r²SCAN on r²SCAN+rVV10 geometries run on M-phase (P21/c) ZrO2 (-111) film with 6 layers of metal ions and vacuum on both sides, bare, doped with 1 La for Zr and 1 interstitial H per 44 Å² cell, dopants in the outermost cation layer (remark: the same calculation in r2SCAN+rVV10 missed its lab check) finished: segregation energy from the film's middle (negative if favorable) = -2.532 eV per La
ωB97M-V/C-PCM//B3LYP-D4 run on the aqueous cleavage of the Ge-Si bond of Ge(SiH3)(OH)2-SiH3 (a cluster model of SiGe) by water, 3 further explicit waters, in pure water, an alternative to the lowest path found, direct path with no adduct (remark: this method missed its lab check; ωB97M-V's barriers for Ge and SiGe are far above those from measured etch rates) finished: Gibbs energy barrier at 25 °C (largest rise from the reactants or any minimum reached first) = 165.5 kJ/mol
LAK on r²SCAN geometries run on amorphous indium-zinc oxide (1:1 In:Zn), H atom (neighbours Zn at 1.69 Å (which has 3 O), Zn at 1.84 Å (4 O), In at 2.20 Å (5 O); nearest O at 2.67 and 2.69 Å) at interstitial H (charge -1; as H on metal; nearest metals Zn at 1.7 Å, Zn at 1.8 Å, In at 2.2 Å, Zn at 3.3 Å and Zn at 3.3 Å) (remark: such values missed their lab check, which had only other elements; a learned potential made the glass; usually not the lowest form at this charge; includes a lasting rearrangement of the glass) finished: quadrupole coupling C_Q of ²H = 0.049 MHz, field-gradient asymmetry η = 0.59
optB88-vdW//rev-vdW-DF2 run on elementary step TaBr5* + * → TaBr4* + Br* on TaSi2(10-12) with Si termination (remark: the same calculation in rev-vdW-DF2 missed its lab check) finished: activation barrier from the adsorbed reactant = 0.13 eV, energy of the transition state relative to the gas-phase reactant = -1.86 eV
transition-state theory on ωB97M-V//r²SCAN+rVV10 run on amorphous HfO2 with 6.7 OH per nm², reaction O-H* + HfCpCl3 → O-Hf(C5H5)Cl2* + HCl (HfCpCl3 = trichloro(cyclopentadienyl)hafnium) at a full inhibitor layer of (dimethylamino)trimethylsilane (bound by SiMe3(NMe2) + H* → SiC3H9* + C2H7N; 2.5 per nm²), less one molecule per cell,, 1.19 nm² cell, gas at 10 Pa (remark: not checked against measurements; one patch of a glass that a learned potential made; with estimated vibrations) finished: log10 of the net rate per site in s⁻¹, ignoring competing reactions (150 °C) = -3.4, log10 of the net rate per site in s⁻¹, ignoring competing reactions (250 °C) = -1.0, log10 of the net rate per site in s⁻¹, ignoring competing reactions (350 °C) = -1.1
scalar-relativistic LDA run on molybdenum–iodine neutral-atom pair in isolation, head-on impact, CM-frame energies, lowest electronic state obtained (remark: not checked against measurements) finished: distance of closest approach (at 1000 eV) = 0.708 Å, distance of closest approach (at 3000 eV) = 0.508 Å
transition-state theory with Eckart tunneling on ωB97M-V//ωB97X-D3(BJ) run on the gas-phase ligand exchange TiCl4 + SiH(CH3)3 → TiHCl3 + SiCl(CH3)3 (remark: not checked against measurements) finished: log10 of the reaction probability per collision (100 °C, high-pressure limit) = -18.6, log10 of the reaction probability per collision (200 °C, high-pressure limit) = -15.7, log10 of the reaction probability per collision (300 °C, high-pressure limit) = -13.8, log10 of the reaction probability per collision (400 °C, high-pressure limit) = -12.4
scalar-relativistic CCSD(T) run on argon–bismuth neutral-atom pair in isolation, lowest-energy spin-unrestricted solution found (remark: unlike r2SCAN's) finished: net number of unpaired spins (0.5 Å apart) = 1
ωB97M-V//ωB97X-D3(BJ) run on gaseous NSi2H6, name: disilylaminyl radical finished: N 2p share of the orbital emptied by vertical ionization = 71 %, H 1s share of the orbital emptied by vertical ionization = 23 %, root-mean-square radius of the orbital emptied by vertical ionization = 1.6 Å
harmonic transition-state theory on optB88-vdW//rev-vdW-DF2 run on decomposition of surface-bound SiH3OCH3 to surface-bound CH3O and SiH3 on silicon-terminated NbSi2(10-12) (remark: the same calculation in rev-vdW-DF2 missed its lab check on barriers; the barrier may be too low, as DFT didn't follow the whole path) finished: log10 of the forward rate constant in s⁻¹ (200 °C) = 11.2, log10 of the forward rate constant in s⁻¹ (300 °C) = 11.6, log10 of the forward rate constant in s⁻¹ (400 °C) = 11.8, log10 of the backward rate constant in s⁻¹ (300 °C, per site at unit coverages) = 5.5, log10 of the reaction probability per collision from the gas (300 °C) = 0.0
PW6B95-D3(BJ)//ωB97X-D3(BJ) run on metathesis reaction MoOF4 + BH3 → MoH(O)F3 + BH2F in the gas phase (remark: not checked against measurements) finished: reaction enthalpy at 298 K = -42.1 kJ/mol
ωB97M-V/C-PCM//B3LYP-D4 run on the aqueous reaction H3PO4 + Si(OH)3(OSiF2(OSi(OH)3)) → SiF2(OSi(OH)3)(OP(O)(OH)2) + Si(OH)4, undissociated molecules at 1 mol/L in pure water, no explicit solvent (remark: checked against only a few measurements) finished: Gibbs energy of reaction at 25 °C = 18.0 kJ/mol
PBE0-D3(BJ)//ωB97X-D3(BJ) run on the gas-phase dissociative electron attachment e⁻ + TaF4(NH2) → TaF3(NH2) + F⁻ (remark: not checked against measurements) finished: thermochemical threshold energy at 0 K = 2.88 eV
LAK on r²SCAN geometries run on Ga2O3 in the amorphous state, O atom (neighbours Ga at 1.87 Å (which has 4 O), Ga at 1.88 Å (5 O), Ga at 2.02 Å (5 O); 2.95 Å from the defect) at an O vacancy holding one H (charge 0; as H on metal; the missing O was bonded to 3 Ga; nearest metals Ga at 1.9 Å, Ga at 2.0 Å, Ga at 3.0 Å, Ga at 3.0 Å and Ga at 3.0 Å) (remark: not checked against measurements; a learned potential made the glass; this form is never the stable one in HSE06) finished: isotropic ¹⁷O hyperfine coupling = -56.2 MHz, principal ¹⁷O hyperfine value (smallest in size) = -44.3 MHz, principal ¹⁷O hyperfine value (middle in size) = -44.4 MHz, principal ¹⁷O hyperfine value (largest in size) = -79.8 MHz
r²SCAN run on Zr (P63/mmc), N trapped at a vacancy, N next to 5 Zr finished: vibrational energy ħω of N in the fixed host (lowest of three modes) = 48 meV, vibrational energy ħω of N in the fixed host (middle of three modes) = 58 meV, vibrational energy ħω of N in the fixed host (highest of three modes) = 59 meV
RPBE//rev-vdW-DF2 run on CH3CCHC(CH3)O* on Al/Rh-terminated RhAl(110) (remark: the same calculation in rev-vdW-DF2 missed its lab check) finished: formation energy (against CH4(g), H2O(g) and H2(g)) = 6.39 eV
DD-RSH-CAM run on anatase TiO2 (I41/amd), Rh at the Ti position finished: distance from the Rh atom to its nearest neighbour, O (charge +3) = 1.89 Å, displacement of the Rh atom from the lattice site (charge +3) = 0.03 Å, distance from the Rh atom to its nearest neighbour, O (charge +1) = 1.86 Å, displacement of the Rh atom from the lattice site (charge +1) = 0.06 Å, distance from the Rh atom to its nearest neighbour, O (charge 0) = 1.86 Å, displacement of the Rh atom from the lattice site (charge 0) = 0.06 Å
r²SCAN+rVV10 run on disordered RuO2 layer on Ru(0001), with 3.8 OH per nm² (a model of ruthenium's native oxide), reaction Ru(tmm)(CO)3 → Ru(tmm)(CO)2* + CO (Ru(tmm)(CO)3 = tricarbonyl(trimethylenemethane)ruthenium) at a full inhibitor layer of butanethiol (bound by BuSH + OH* → C4H9S* + H2O; 3.8 per nm²), slab cell with a surface area of 1.57 nm² (remark: not checked against measurements; a higher saddle may lie on the way; from a constrained structure, not a true saddle; one patch of a glass that a learned potential made; other bonds change too; the true top may be higher) finished: transition-state energy (relative to the separated reactants) = 2.73 eV, activation barrier (from the adsorbed state) = 3.37 eV, shift of the transition-state energy by the inhibitor (inhibited less uninhibited surface, each at its best site) = 2.41 eV
r²SCAN run on amorphous gallium-zinc oxide (1:5 Ga:Zn), O atom (bonded to 4 Zn; 3.13 Å from the defect) at an O vacancy (charge +2; the missing O was bonded to 4 Zn; nearest metals Zn at 1.9 Å, Zn at 2.4 Å, Zn at 2.7 Å, Zn at 2.8 Å and Ga at 3.1 Å) (remark: not checked against measurements; a learned potential made the glass; includes a lasting rearrangement of the glass; without the cell's charged background, about 0.2 eV higher per unit of positive charge; with the core hole its sign may differ) finished: initial-state O 1s binding-energy shift (relative to its element's mean in the defect-free film) = 0.78 eV, initial-state O 1s binding-energy shift (relative to the same atom without the defect) = 0.72 eV
GGA-PBEsol run on monoclinic (P21/c) ZrO2 with Gd on 12.5% of the cation sites and Ta on 12.5% of the cation sites, stress-free, one quasi-random Zr24Gd4Ta4O64 cell (remark: not checked against measurements) finished: energy relative to the polar Pca21 phase = -31.3 meV per formula unit
optB88-vdW//rev-vdW-DF2 run on SiHBr2 adsorbed on Mo(110) (remark: the same calculation in rev-vdW-DF2 missed its lab check; some starts fell apart, so it may be short-lived) finished: formation energy (against HBr(g), SiH4(g) and H2(g)) = -3.51 eV
r²SCAN+rVV10 run on clean (0001) surface of ruthenium, reaction Ru(EtCp)2 → C14H17Ru* + H* (by C-H scission; Ru(EtCp)2 = bis(ethylcyclopentadienyl)ruthenium) at a full inhibitor layer of benzaldehyde (bound by benzaldehyde → C7H5O* + ½ H2; 2.5 per nm²), less one molecule per cell,, slab cell with a surface area of 1.57 nm² (remark: not checked against measurements) finished: transition-state energy (relative to the separated reactants) = -0.58 eV, activation barrier (from the adsorbed state) = 0.65 eV, shift of the transition-state energy by the inhibitor (inhibited less uninhibited surface, each at its best site) = 1.71 eV, reaction energy (from the separated reactants to the adsorbed products) = -1.14 eV
r²SCAN+rVV10 run on HfOF2 (amorphous), top Hf atom (originally bonded to 6 F) carrying 3 CH3 (the surface has 3 F fewer), A = 1.39 nm² per surface cell (remark: one site of one small amorphous model) finished: Bader charge of the Hf atom = 2.47 e, total Bader charge of the ligands = -1.55 e, outward displacement of the Hf atom = -0.01 Å, length of the Hf atom's shortest bond to the surface = 2.08 Å, number of the Hf atom's remaining bonds to the surface = 3
ωB97M-V//ωB97X-D3(BJ) run on gaseous SbBr2(NH2), name: amidodibromoantimony finished: Br 4p share of the orbital emptied by vertical ionization = 54 %, Sb 5p share of the orbital emptied by vertical ionization = 23 %, Sb 5s share of the orbital emptied by vertical ionization = 15 %, N 2p share of the orbital emptied by vertical ionization = 4 %, root-mean-square radius of the orbital emptied by vertical ionization = 2.2 Å